{"compound": "tetragonal BiLiO6Zr2", "space_group": "P4/mmm", "method": "mBJ", "remark": "doubtful", "orientationally averaged effective hole mass (harmonic average) [mₑ]": 1.944}